Calculated properties

Crystal, System, Functional, Remark, Shortest C-C bond distance [angstrom], Longest C–C bond [angstrom], Height above the topmost non-hydrogen atom of the adsorbate-free surface [angstrom]
bare (0001)-oriented β-Si3N4 surface, "C atom (in C8H12Pt; bonded to 3 C) of reacted Pt(MeCp)Me3 (split into C9H15Pt (on N and Si) and H (on N)), 0.67 nm⁻² coverage", r2SCAN+rVV10, "the surface is metastable, as it has a lower form; other products may be lower", 1.35, 1.51, 1.9
(101) surface of α-cristobalite SiO2 bearing 2.4 trimethylsiloxy and 2.4 OH groups per square nanometer, "C atom (in a molecule with no bond to the surface; bonded to 3 C) of intact adsorbed benzaldehyde, 0.61 nm⁻² coverage", r2SCAN+rVV10, "one of several forms of this termination; at best metastable, as a reacted form is lower", 1.40, 1.46, 0.0